DFT results

With r2SCAN, we obtain for Ga₂Al₂Pd₂Sc₃ (space group Pm, monoclinic) a mean density of states in a window of roughly ±0.4 eV centred on EF of 0.536 states/eV per atom. Calculations on AgLuTe₂ (space group P4̄2₁m, tetragonal) with PET-OMAD-S+D3(BJ) (machine-learned potential) (remark: doubtful: it relaxed to a cell whose proportions differ from the given one's by over 8%) yield an average volume per atom of 26 A^3/atom.